First-principles data

compound	symmetry	case	theory	remark	net magnetic moment of the simulation cell (spin only) [μB]	highest spin moment of any atom [μB]
MgAuF₅	#2	Ag incorporated on the Mg sublattice (Ag_Mg), 1 of 4 replaced	r2SCAN+rVV10	-	1	0.601
RbMgBiCl₆	#149	neutral interstitial Cl (Clᵢ), supercell of 27 atoms	LAK	-	1	0.376
Rb₂LiRhH₆	#164	neutral Li vacancy (V_Li), supercell of 60 atoms	LDA	-	1	0.259
CsLiSeO4	F-43m	neutral Se vacancy, 56-atom cell	PBEsol	doubtful: the cell's symmetry or starting geometry may have kept it from a lower structure	6	1.370